Computed values

tetragonal CuAu5Si(001) surface (P4/mmm) | the study of adsorption in HSE06 (starting from r2SCAN's structures) | ΔE_ads(OH) at the HSE06 level: -1.00 eV | ΔE_O* (HSE06): 0.62 eV | ΔE_ads(O) − ΔE_ads(OH) (HSE06): 1.62 eV
tetragonal Pr2VSbO8(100) surface (I-4m2) | the study of adsorption in HSE06 (starting from r2SCAN's structures) | ΔE_ads(OH) at the HSE06 level: 2.27 eV
rhombohedral Hf2BeAl3(10-11) surface (R-3m) | the study of adsorption in HSE06 (starting from r2SCAN's structures) | ΔE_ads(OH) at the HSE06 level: -1.53 eV | ΔE_Cl* (HSE06): -1.94 eV | ΔE_ads(Cl) − ΔE_ads(OH) (HSE06): -0.408 eV
double perovskite NaLaMgWO6(001) surface (C2/m) | the study of adsorption in HSE06 (starting from r2SCAN's structures) | ΔE_ads(OH) at the HSE06 level: 1.83 eV
A-La2O3(01-11) surface | the study of adsorption in HSE06 (starting from r2SCAN's structures) | ΔE_ads(OH) at the HSE06 level: 1.25 eV
orthorhombic Sm3Ni6Sb5(011) surface (Pmmn) | the study of adsorption in HSE06 (starting from r2SCAN's structures) | ΔE_ads(OH) at the HSE06 level: -1.10 eV | ΔE_Cl* (HSE06): -1.75 eV | ΔE_ads(Cl) − ΔE_ads(OH) (HSE06): -0.652 eV
dolomite-type CaSn(BO3)2(01-12) surface | the study of adsorption in HSE06 (starting from r2SCAN's structures) | ΔE_ads(OH) at the HSE06 level: 1.62 eV
tetragonal ZrTi3As2(001) surface (I4mm) | the study of adsorption in HSE06 (starting from r2SCAN's structures) | ΔE_ads(OH) at the HSE06 level: -1.68 eV | ΔE_Cl* (HSE06): -2.44 eV | ΔE_ads(Cl) − ΔE_ads(OH) (HSE06): -0.762 eV
orthorhombic ZnSiO3(001) surface (Pbca) | the study of adsorption in HSE06 (starting from r2SCAN's structures) | ΔE_ads(OH) at the HSE06 level: 2.38 eV
orthorhombic Tb2Ni2Cd(010) surface (Cmmm) | the study of adsorption in HSE06 (starting from r2SCAN's structures) | ΔE_ads(OH) at the HSE06 level: -1.76 eV | ΔE_Cl* (HSE06): -2.56 eV | ΔE_ads(Cl) − ΔE_ads(OH) (HSE06): -0.804 eV
monoclinic Nb2O5(20-1) surface (C2/m) | the study of adsorption in HSE06 (starting from r2SCAN's structures) | ΔE_ads(OH) at the HSE06 level: 2.00 eV
Ruddlesden-Popper Sr3Fe2O6(001) surface | the study of adsorption in HSE06 (starting from r2SCAN's structures) | ΔE_ads(OH) at the HSE06 level: 1.65 eV
CaCu2O4 (I41/a), (211) surface | the study of adsorption in HSE06 (starting from r2SCAN's structures) | ΔE_ads(OH) at the HSE06 level: -0.62 eV
rhombohedral BaPb(BO3)2(10-14) surface (R-3) | the study of adsorption in HSE06 (starting from r2SCAN's structures) | ΔE_ads(OH) at the HSE06 level: 1.78 eV
Sc2Mo3O12 (Pbcn), (010) surface | the study of adsorption in HSE06 (starting from r2SCAN's structures) | ΔE_ads(OH) at the HSE06 level: 2.72 eV
orthorhombic CaGd2BeO5(010) surface (Pna2_1), slab: large | the study of adsorption in HSE06 (starting from r2SCAN's structures) | ΔE_ads(OH) at the HSE06 level: 0.03 eV